When Fe$_{2}$HfSe$_{4}$ (P$\bar{3}$m1) is calculated with r2SCAN+rVV10, the largest atom-resolved magnetic moment is 3.14 μB, the magnetization is 0.00 T, the magnitude of the spin polarisation P at the Fermi energy is 0.00 % and the magnetic energy difference ΔE = E$_{other}$ − E$_{FM}$ (lowest-energy other order) is -162 meV per magnetic atom.

We ran r²SCAN on Ir$_{2}$MnGa (R$\bar{3}$m) and found that its largest atom-resolved magnetic moment is 3.65 μB, its magnetization is 0.00 T, its magnitude of the spin polarisation P at the Fermi energy is 0.00 % and its magnetic energy difference ΔE = E$_{other}$ − E$_{FM}$ (lowest-energy other order) is -158 meV per magnetic atom.

We ran r²SCAN on FeCo$_{2}$ (I4/mmm) and found that its largest atom-resolved magnetic moment is 2.99 μB, its magnetization is 2.26 T, its magnitude of the spin polarisation P at the Fermi energy is 58 % and its magnetic energy difference ΔE = E$_{other}$ − E$_{FM}$ (lowest-energy other order) is 239 meV per magnetic atom.

We ran r²SCAN on Mg$_{14}$AlCr$_{3}$O$_{6}$(CO$_{3}$)$_{14}$ (R3) (remark: the magnetic order is undecided) and found that its largest atom-resolved magnetic moment is 2.27 μB, its magnetization is 0.05 T and its magnetic energy difference ΔE = E$_{other}$ − E$_{FM}$ (lowest-energy other order) is -226 meV per magnetic atom.